compound	symmetry	case	theory	result
Cu<sub>9</sub>BaGe<sub>4</sub>(0 0 1) surface	I4/mcm	terminated by half a plane of Ba over 2 Cu	DFT-r2SCAN	work function Φ 2.91 eV
AuK<sub>5</sub>P<sub>2</sub>	P6<sub>3</sub>/mmc	H at an interstitial site	DD-RSH-CAM	transition level ε(+1/-1) measured from the VBM 1.19 eV; transition level ε(+1/-1) measured down from the CBM 0.51 eV
Ag<sub>4</sub>Mg<sub>2</sub>ScY(01-18) surface	R-3m	terminated by Ag4Mg2ScY over Ag4Mg2ScY	DFT-r2SCAN	γ<sub>surf</sub> 1.07 J/m^2
Ti<sub>2</sub>RbBr<sub>9</sub>	P2/c	self-localized electron	r2SCAN+rVV10	polaron binding energy 0.24 eV; level depth from the CBM (E<sub>CBM</sub> − E) 0.64 eV; structural distortion energy ΔE<sub>dist</sub> 0.40 eV
Cu4SnP10	R3m	N on P's site, site 9b at 0.16 0.84 0.83, in the growth that favours it most	r2SCAN with HSE06 band edges	defect formation energy at the valence band maximum (q = +2) 2.06 eV; defect formation energy at the valence band maximum (q = +1) 1.75 eV; defect formation energy at the valence band maximum (q = 0) 1.63 eV
SnCoRh<sub>2</sub>(1 0 1) surface	I4/mmm	terminated by Rh over Co	DFT-r2SCAN	work function Φ 4.61 eV
rhombohedral perovskite lanthanum gallate(10-11) surface	-	terminated by half a plane of LaO over O, from the bulk band edges	DFT-r2SCAN	electron affinity 1.22 eV
Gd<sub>2</sub>BaO<sub>4</sub>	Fd-3m	-	DFT-r2SCAN	energy above hull (E<sub>hull</sub>) 28 meV/atom; crystal binding energy relative to isolated atoms 6.51 eV/atom; density 6.67 g/cc
Rb<sub>4</sub>P<sub>2</sub>S<sub>6</sub>·6H<sub>2</sub>O(1 0 0) surface	P2<sub>1</sub>/c	terminated by half a plane of H over H, O, H, O, H, half a plane of H and Rb	DFT-r2SCAN	azimuthally averaged tensile surface stress 0.2 N/m
ZnHgSe<sub>2</sub>	I-42d	native Se interstitial	r2SCAN+rVV10 with HSE06 band edges	transition level ε(+2/+1) measured from the VBM 0.26 eV; transition level ε(+2/+1) measured down from the CBM 0.74 eV; transition level ε(+1/0) measured from the VBM 0.40 eV; donor ionization energy (+1/0) 0.60 eV
rocksalt strontium sulfide	-	Cr replacing Sr	DFT-HSE06	transition level ε(+1/0) measured from the VBM 1.33 eV; donor ionization energy (+1/0) 2.12 eV; acceptor ionization energy (0/-1) 2.85 eV; transition level ε(0/-1) measured down from the CBM 0.60 eV
Sr<sub>2</sub>SeS(0 0 1) surface	P4/mmm	terminated by SrS over SrSe, from the bulk band edges	DFT-HSE06	electron affinity 1.63 eV